Calculated properties

DFT-r2SCAN predicts that a NiSi₂/BP(110) Schottky contact has an interface energy of 1.43 J/m².
r2SCAN+rVV10 with HSE06 band edges gives face-centered cubic Pt(110) deposited on tetragonal ZnGeP₂(110) (remark: this method failed a lab check: a barrier's change between two metals on one substrate) a φ_Bn of 1.01 eV and a φ_Bp of 0.862 eV.
DFT-r2SCAN gives chalcopyrite ZnSiAs2 (I-42d) a formation energy from the elements of -0.3 eV atom⁻¹. When ZnSiAs2 (I-42d) is measured, the formation enthalpy is -92.9 kJ/mol.
DFT-r2SCAN gives a (001)-oriented surface of Nb₂Zr₂C₃ (C2/m) a specific surface energy of 2.3 J/m².
r2SCAN+rVV10 with HSE06 band edges predicts that P4/nmm PrOBr(001) on Fm-3m MgO(100) (remark: 4f levels left out) has a valence-band offset (PrOBr minus MgO) of -1.67 eV and a conduction-band offset (PrOBr minus MgO) of -2.98 eV.
r2SCAN+rVV10 with HSE06 band edges gives I-42d CuBS2(110) on P63/mmc K3As(10-11) a valence-band offset (CuBS₂ minus K₃As) of -1.50 eV and a conduction-band offset (CuBS₂ minus K₃As) of 0.506 eV.
r2SCAN+rVV10 gives cubic BaSnO₃(100) with a hexagonal MgB₂(10-11) overlayer (remark: this method failed a lab check: work of separation) a W_sep of 3.25 J/m².
HSE06 with spin–orbit coupling predicts that the Ge–Zn₀.₅₆₂₅Cd₀.₄₃₇₅S heterointerface grown on Zn₀.₅₆₂₅Cd₀.₄₃₇₅S(110) (remark: this method failed a lab check: barrier for electrons) has a conduction-band offset (Zn₀.₅₆₂₅Cd₀.₄₃₇₅S minus Ge) of -0.107 eV.
r2SCAN+rVV10 predicts that B3 AlSb(110) with a B1 LaBi(100) overlayer has a shortest interatomic distance across the interface of 2.88 Å and an interface dipole potential of -0.614 eV.
r2SCAN+rVV10 with HSE06 band edges gives the cubic SrF₂(111)/tetragonal Cu₂HgSiTe₄(110) interface a valence-band offset (SrF₂ minus Cu₂HgSiTe₄) of -5.11 eV and a conduction-band offset (SrF₂ minus Cu₂HgSiTe₄) of 3.27 eV.
r2SCAN+rVV10 predicts that tetragonal CuGaSe₂(110) with a rhombohedral NaHoS₂(10-14) overlayer, coincidence cell 2 has a W_sep of 0.603 J/m², a shortest interatomic distance across the interface of 2.31 Å and an interface dipole potential of -1.53 eV.
r2SCAN+rVV10 gives rhombohedral BiFeO₃(11-20) with a hexagonal YSi₂(10-11) overlayer (remark: this method failed a lab check: work of separation) a W_sep of 2.01 J/m².